HSE06 on r²SCAN geometries gives an O atom (bonded to 1 In, 1 Ga and 1 Zn; to 1 In, 1 Ga and 2 Zn without the defect; 3.52 Å from the defect) at an O vacancy holding one H (charge -1; as H on metal; the missing O was bonded to 2 Ga and 1 Zn; nearest metals Ga at 1.6 Å, Zn at 1.6 Å, Ga at 1.9 Å, Zn at 3.6 Å and Ga at 3.8 Å) in InGaZnO4 in the amorphous phase (remark: such values missed their lab check; a learned potential made the glass; metals trap two of the electrons, and in HSE06 such forms are almost never as stable as charge +1; includes a lasting rearrangement of the glass) a C_Q(¹⁷O) of 4.08 MHz.